1. ScPd5Te in P4/mmm, neutral Sc vacancy, 28-atom cell, from the pure elements: MACE-MPA-0 (machine-learned potential) formation enthalpy 4.4 eV
2. TaW3S5Se3 in P3m1, antimony replacing tungsten (Sb(W)) (site 1 of 3), 1 in 9: BEEF-vdW electronic density of states near the Fermi level (within about 0.4 eV) 0.276 states/eV per atom
3. ScRhPtSn in I-4m2: r2SCAN calculated band gap 0.0 eV
4. Al4NP3 in Cm: r²SCAN+rVV10 (remark: doubtful: it includes the strain energy of another functional's geometry) formation energy -0.8 eV atom⁻¹
5. Sc6IrTeSe in P-62c: PET-OMAD-S (machine-learned potential) formation energy -0.9 eV atom⁻¹
6. Ni3GeTe2 in P6_3/mmc: HSE06+D3(BJ) (remark: doubtful: it includes the strain energy of another functional's geometry) formation energy -0.3 eV atom⁻¹
7. CrSnO2 in R-3m, neutral vacant oxygen site (Va(O)), 28-atom cell, from the pure elements: PBEsol formation enthalpy 4.1 eV
8. chalcopyrite copper gallium ditelluride, antimony replacing gallium (Sb(Ga)), 1 in 10: r2SCAN energy of substitution 2.0 eV
9. Cd2ZnSSe2 in P3m1, (11-20) facet, 10.3 Å film: r²SCAN+D4 surface energy per unit area 0.5 J/m^2
10. Zr4ZnSb in P4/mcc: SG4 electronic density of states near the Fermi level (within about 0.4 eV) 0.929 states/eV per atom
11. W2Co3 in Fdd2: r2SCAN electronic density of states near the Fermi level (within about 0.4 eV) 0.812 states/eV per atom
12. MgGa2Te4 in I-42m, (101) facet, 21.4 Å film: optB86b-vdW electron affinity χ 4.6 eV
13. K7NbAs4 in Pmn2_1, neutral vacant potassium site (Va(K)) (3-fold site), 24-atom cell, from the pure elements: r²SCAN+D3(BJ) (remark: doubtful: it includes the strain energy of another functional's geometry) formation enthalpy 1.6 eV
14. chalcopyrite CdSnP2 in I-42d, Te substituting for Cd, 1 in 8: AM05 (remark: doubtful: it includes the strain energy of another functional's geometry) energy of substitution 2.4 eV
15. Hf5NbRh4 in P4/mmm: r²SCAN+SOC electronic density of states near the Fermi level (within about 0.2 eV) 0.724 states/eV per atom
16. PtCu3Al3 in R3m, neutral vacant aluminum site (Va(Al)) (next to 6 Al and 6 Cu), 28-atom cell: HSE06 electronic density of states near the Fermi level (within about 0.4 eV) 0.289 states/eV per atom
17. In2GaTe2Se in I4mm, neutral tellurium antisite on the gallium site (Te(Ga)), 30-atom cell: HSE06 electronic density of states near the Fermi level (within about 0.4 eV) 0.349 states/eV per atom
18. Ba2Cu3Se2O2 in I4/mmm: HSE06 (remark: doubtful: it includes the strain energy of another functional's geometry) formation energy -1.4 eV atom⁻¹
19. BaMnPF in P4/nmm: mBEEF electronic density of states near the Fermi level (within about 0.2 eV) 0.290 states/eV per atom, spin polarisation of the electronic states near the Fermi level -52.51 %, maximum site-projected spin moment 4.316 μB
20. Ga2AlAs3 in Cc, tellurium replacing arsenic (Te(As)) (site 3 of 3), 1 in 24: rSCAN (remark: doubtful: it includes the strain energy of another functional's geometry) energy of substitution 1.3 eV
21. Mg6CuZn in I4/mmm, (100) facet, 6.6 Å film: HISS (remark: doubtful: it includes the strain energy of another functional's geometry) surface energy per unit area 0.8 J/m^2
22. Ba3MnSb2O6 in P-3m1, (10-10) facet, 5.0 Å film: PBEsol surface energy per unit area 0.7 J/m^2
23. ordered In0.2Al0.8P in I-4, (100) facet, 4.4 Å film: r²SCAN+D3(BJ)-ATM calculated smallest direct gap 1.087 eV
24. BaVF6 in R-3m: MACE-MPA-0+D3(BJ) (machine-learned potential) (remark: doubtful: the cell is unstable against strain in DFT) C44 17.05 GPa, Poisson's ratio (Hill) 0.311, isotropic aggregate V_P 4.368 km s⁻¹, transverse wave speed c_T in a polycrystalline solid 2.287 km s⁻¹, Θ_D (elastic) 310.5 K